* PtSnGe2As4 in I-42m: HSE06+D3 ρ<sub>calc</sub> 6.71 g cm⁻³, decomposition energy (negative if stable) 301 meV per atom
* yttrium sesquiselenide in Fddd, orthorhombic: r2SCAN ρ<sub>calc</sub> 4.73 g cm⁻³, decomposition energy (negative if stable) -94 meV per atom, cohesive energy E<sub>c</sub> 5.36 eV per atom; vs measured: density = 5.13 g/cm³
* ordered NiCuGa<sub>0.25</sub>Al<sub>1.75</sub> in P-43m, cubic: r2SCAN ρ<sub>calc</sub> 6.33 g cm⁻³, decomposition energy (negative if stable) 39 meV per atom, cohesive energy E<sub>c</sub> 4.31 eV per atom, DOS at E<sub>F</sub> 0.22 per eV per atom
* Ag7Au8As in I4/mmm: r2SCAN ρ<sub>calc</sub> 14.27 g cm⁻³, decomposition energy (negative if stable) 52 meV per atom, cohesive energy E<sub>c</sub> 3.17 eV per atom, DOS at E<sub>F</sub> 0.29 per eV per atom
* LiMg7Mo16O32 in P1: r2SCAN+U ρ<sub>calc</sub> 5.47 g cm⁻³, decomposition energy (negative if stable) 10 meV per atom
* HfNi<sub>4</sub>P<sub>4</sub> in P4/mmm, tetragonal: r2SCAN ρ<sub>calc</sub> 7.12 g cm⁻³, decomposition energy (negative if stable) 102 meV per atom, cohesive energy E<sub>c</sub> 4.92 eV per atom, DOS at E<sub>F</sub> 0.46 per eV per atom
* NbGe2 in Cccm: r2SCAN ρ<sub>calc</sub> 8.13 g cm⁻³, decomposition energy (negative if stable) 87 meV per atom, cohesive energy E<sub>c</sub> 4.97 eV per atom, DOS at E<sub>F</sub> 0.49 per eV per atom; vs measured: NbGe2 (CrSi2 type, P6222): density = 8.2 g/cm³ (x-ray density)
* germanium(II) sulfide in Pm, monoclinic: r2SCAN+rVV10 ρ<sub>calc</sub> 4.13 g cm⁻³, cohesive energy E<sub>c</sub> 3.82 eV per atom; vs measured: GeS (Pnma): cohesive energy = 715 kJ/mol (heats of formation); GeS (amorphous): density = 3.31 g/cm³ (freshly precipitated powder)
* ordered Ga<sub>0.75</sub>Al<sub>0.25</sub>N in Pm, monoclinic: r2SCAN ρ<sub>calc</sub> 5.45 g cm⁻³, decomposition energy (negative if stable) 4 meV per atom, cohesive energy E<sub>c</sub> 4.80 eV per atom
* CsNa<sub>2</sub>Ti<sub>30</sub>Mo<sub>6</sub>N<sub>39</sub> in P-3, trigonal: r2SCAN ρ<sub>calc</sub> 5.78 g cm⁻³, cohesive energy E<sub>c</sub> 6.25 eV per atom, DOS at E<sub>F</sub> 0.33 per eV per atom
* CaMgSnTe<sub>3</sub> in P3m1, trigonal: r2SCAN+rVV10 ρ<sub>calc</sub> 5.20 g cm⁻³, decomposition energy (negative if stable) 49 meV per atom, cohesive energy E<sub>c</sub> 3.53 eV per atom
* PdPt4Te8 in P-3m1: r2SCAN+rVV10 ρ<sub>calc</sub> 9.78 g cm⁻³, cohesive energy E<sub>c</sub> 4.13 eV per atom, DOS at E<sub>F</sub> 0.479 per eV per atom
* Ta2BSb in Cmcm: r2SCAN ρ<sub>calc</sub> 12.93 g cm⁻³, decomposition energy (negative if stable) 167 meV per atom, cohesive energy E<sub>c</sub> 6.49 eV per atom, DOS at E<sub>F</sub> 0.26 per eV per atom
* Hf<sub>11</sub>Ti<sub>35</sub>BeAl in Pm, monoclinic: r2SCAN ρ<sub>calc</sub> 6.96 g cm⁻³, decomposition energy (negative if stable) 67 meV per atom, cohesive energy E<sub>c</sub> 5.00 eV per atom, DOS at E<sub>F</sub> 0.90 per eV per atom
* MgB<sub>2</sub>N<sub>2</sub> in R-3m, rhombohedral: r2SCAN+rVV10 ρ<sub>calc</sub> 3.41 g cm⁻³, decomposition energy (negative if stable) 377 meV per atom, cohesive energy E<sub>c</sub> 5.55 eV per atom
* α-cristobalite silicon dioxide: r2SCAN ρ<sub>calc</sub> 2.34 g cm⁻³, decomposition energy (negative if stable) 7 meV per atom, cohesive energy E<sub>c</sub> 6.44 eV per atom; vs measured: density = 2.26 g/cm³ (cristobalite, X-ray density, phase in fly ash sintered at 1200 C, X-ray diffraction), cohesive energy = 6.4 eV per atom (α-cristobalite)
* Rb<sub>2</sub>Ag<sub>2</sub>PdTe<sub>3</sub> in P2<sub>1</sub>/m, monoclinic: r2SCAN+rVV10 ρ<sub>calc</sub> 6.17 g cm⁻³, decomposition energy (negative if stable) 61 meV per atom, cohesive energy E<sub>c</sub> 3.09 eV per atom, DOS at E<sub>F</sub> 0.32 per eV per atom
* Zr<sub>19</sub>Te<sub>20</sub> in Pm, monoclinic: r2SCAN ρ<sub>calc</sub> 7.33 g cm⁻³, decomposition energy (negative if stable) 20 meV per atom, cohesive energy E<sub>c</sub> 4.96 eV per atom, DOS at E<sub>F</sub> 0.22 per eV per atom
* HfPt<sub>3</sub> in P6<sub>3</sub>/mmc, hexagonal: r2SCAN ρ<sub>calc</sub> 19.77 g cm⁻³, decomposition energy (negative if stable) 31 meV per atom, cohesive energy E<sub>c</sub> 6.98 eV per atom, DOS at E<sub>F</sub> 0.15 per eV per atom
* NaMg<sub>6</sub>AlGe<sub>3</sub>O<sub>13</sub>(OH)F in P-1, triclinic: r2SCAN ρ<sub>calc</sub> 3.66 g cm⁻³, decomposition energy (negative if stable) 47 meV per atom, cohesive energy E<sub>c</sub> 5.12 eV per atom
* CdSnF<sub>6</sub> in R-3, rhombohedral: r2SCAN+rVV10 ρ<sub>calc</sub> 5.05 g cm⁻³, cohesive energy E<sub>c</sub> 3.90 eV per atom
* CsBO2 in R-3c: r2SCAN ρ<sub>calc</sub> 3.86 g cm⁻³, decomposition energy (negative if stable) -54 meV per atom, cohesive energy E<sub>c</sub> 5.57 eV per atom; vs measured: CsBO2 (cubic): density = 3.7 g/cm³ (approximate)
* Re3Ir11Al16 in Cmmm: r2SCAN ρ<sub>calc</sub> 12.67 g cm⁻³, decomposition energy (negative if stable) 39 meV per atom, cohesive energy E<sub>c</sub> 6.10 eV per atom, DOS at E<sub>F</sub> 0.25 per eV per atom
* MgMo<sub>3</sub>S<sub>4</sub> in P-1, triclinic: r2SCAN+rVV10 ρ<sub>calc</sub> 5.01 g cm⁻³, decomposition energy (negative if stable) 10 meV per atom, cohesive energy E<sub>c</sub> 5.00 eV per atom
* Hf<sub>15</sub>ReC<sub>16</sub> in Im-3m, cubic: r2SCAN ρ<sub>calc</sub> 12.91 g cm⁻³, decomposition energy (negative if stable) 47 meV per atom, cohesive energy E<sub>c</sub> 8.00 eV per atom, DOS at E<sub>F</sub> 0.33 per eV per atom
* AgTi<sub>8</sub>P<sub>4</sub>S<sub>8</sub> in R-3m, rhombohedral: r2SCAN ρ<sub>calc</sub> 3.77 g cm⁻³, decomposition energy (negative if stable) 60 meV per atom, cohesive energy E<sub>c</sub> 5.01 eV per atom, DOS at E<sub>F</sub> 0.51 per eV per atom
* Pd5Pb in P-3m1: r2SCAN ρ<sub>calc</sub> 12.62 g cm⁻³, decomposition energy (negative if stable) 21 meV per atom, cohesive energy E<sub>c</sub> 4.08 eV per atom, DOS at E<sub>F</sub> 0.89 per eV per atom
* Sr<sub>3</sub>As<sub>2</sub>S<sub>6</sub> in P2<sub>1</sub>/c, monoclinic: optB86b-vdW ρ<sub>calc</sub> 3.69 g cm⁻³, decomposition energy (negative if stable) 25 meV per atom
* Zr<sub>3</sub>Al<sub>2</sub>N in P4<sub>1</sub>32, cubic: r2SCAN ρ<sub>calc</sub> 5.64 g cm⁻³, decomposition energy (negative if stable) 55 meV per atom, cohesive energy E<sub>c</sub> 5.81 eV per atom, DOS at E<sub>F</sub> 0.45 per eV per atom
* GdMgSn in I4/mmm, tetragonal: r2SCAN ρ<sub>calc</sub> 6.38 g cm⁻³, decomposition energy (negative if stable) -57 meV per atom, cohesive energy E<sub>c</sub> 3.65 eV per atom, DOS at E<sub>F</sub> 0.33 per eV per atom
* AlNbReO6 in Cmmm: r2SCAN ρ<sub>calc</sub> 7.06 g cm⁻³, decomposition energy (negative if stable) 69 meV per atom, cohesive energy E<sub>c</sub> 6.39 eV per atom
* SmSn2O3Cl in #129: r2SCAN+rVV10 ρ<sub>calc</sub> 6.42 g cm⁻³, decomposition energy (negative if stable) 39 meV per atom